SOGGA run on cubic rhenium trioxide, at p = 3 GPa finished: lowest optical-branch frequency at the BZ center (negative for an imaginary mode) = 365.5 1/cm
r2SCAN-L run on Hf2Pd (I4/mmm) finished: E_f = -0.48 eV/atom
MACE-MPA-0 (machine-learned potential) run on TiNb2Al2 (P4/mbm) finished: lowest optical-branch frequency at the BZ center (negative for an imaginary mode) = 78.50 1/cm
HSE run on NiAs-type CrTe (P63/mmc) finished: calculated band gap Eg = 0.00 eV [expt.: band gap = 0 eV (B8_1 (NiAs type), metallic, no gap)]
DFT-LDA run on Sc2ZrIn (P4/mmm), +2% biaxial strain parallel to (001), zero out-of-plane strain finished: near-Fermi-level density of states (DOS, window half-width ≈ 0.2 eV) = 0.998 states/eV per atom, Fermi velocity averaged over the Fermi surface = 2.797 10⁵ m/s, total energy per atom referenced to zero strain = 8.636 meV per atom, average in-plane normal stress (+ tensile, − compressive) = 3.210 GPa
AM05 run on BeMg4S3Te2 (R3m) finished: electron effective mass = 0.25 m₀
DFT-LDA run on CaAu2GeS4 (I222) (remark: doubtful: it relaxed to a cell whose proportions differ from the given one's by over 8%) finished: electron effective mass = 0.26 m₀
r²SCAN run on Sn2SiGe2 (R3m) finished: E_f = 0.12 eV/atom